DFT results

BiMg$_{2}$GaO$_{6}$ (R3) | r2SCAN shifted to the HSE06 gap | n$_{o}$(589 nm) 2.21 | refractive index n$_{c}$ at 589 nm 2.19
C$_{9}$H$_{7}$CrO$_{3}$ (P$\bar{1}$) | r2SCAN+rVV10 shifted to the HSE06 gap | refractive index at 589 nm in a direction 22° from the a axis 1.99 | refractive index at 589 nm in a direction 46° from the b axis 2.03 | n(589 nm) at 34° from c 2.19
Pb$_{2}$(CO$_{3}$)F$_{2}$ (Pbcn) | r2SCAN shifted to the HSE06 gap + spin-orbit coupling | refractive index n$_{a}$ at 589 nm 2.04 | n$_{b}$(589 nm) 2.04 | refractive index n$_{c}$ at 589 nm 1.91
Sr(SH)$_{2}$ (P$\bar{3}$m1) | r2SCAN+rVV10 shifted to the HSE06 gap | n$_{o}$(589 nm) 1.87 | refractive index n$_{c}$ at 589 nm 1.84
YAgSnS3 (C2/m) | r2SCAN shifted to the HSE06 gap | n(589 nm) at 5° from c 3.17 | n$_{b}$(589 nm) 3.38 | 589 nm index of refraction with vibration direction approximately normal to (100) 3.86
C15H10BrClO3S (P-1) | r2SCAN+rVV10 shifted to the HSE06 gap | refractive index at 589 nm in a direction 32° from the a axis 1.73 | refractive index at 589 nm in a direction 20° from the b axis 1.90 | n(589 nm) at 4° from c 2.03
PbGe(PO$_{4}$)$_{2}$ (C2/m) | r2SCAN shifted to the HSE06 gap | refractive index at 589 nm in a direction 16° from the a axis 1.78 | n$_{b}$(589 nm) 1.78 | n(589 nm) at 11° from c 1.83
CsCeTe4 (P4/nbm) | r2SCAN+rVV10 shifted to the HSE06 gap | n$_{o}$(589 nm) 3.30 | refractive index n$_{c}$ at 589 nm 2.50